{"formula": "orthorhombic ZrNH", "sg": "Pnma", "xc": "HSE06 with spin-orbit coupling where it matters, at 300 K", "density of states effective mass of holes calculated with the HSE06 hybrid functional [m_e]": 0.41}
{"formula": "tetragonal Al₂BiP", "sg": "I4̄2d", "xc": "HSE06 with spin-orbit coupling where it matters, at 300 K", "density of states effective mass of holes calculated with the HSE06 hybrid functional [m_e]": 0.51}
{"formula": "monoclinic ZrNbVWO₁₀", "sg": "P2", "case": "carriers: holes", "xc": "HSE06 with spin-orbit coupling where it matters, at 300 K", "density of states effective mass of holes calculated with the HSE06 hybrid functional [m_e]": 3.92}
{"formula": "NaCa2SbO", "sg": "P4/mmm", "xc": "HSE06 with spin-orbit coupling where it matters, at 300 K", "density of states effective mass of holes calculated with the HSE06 hybrid functional [m_e]": 0.34, "electron density-of-states effective mass (HSE06) [m_e]": 0.26}
{"formula": "orthorhombic Zn₃FeSe₄", "sg": "Pmm2", "case": "carriers: holes", "xc": "HSE06 with spin-orbit coupling where it matters, at 300 K", "remark": "without spin-orbit coupling", "density of states effective mass of holes calculated with the HSE06 hybrid functional [m_e]": 0.93}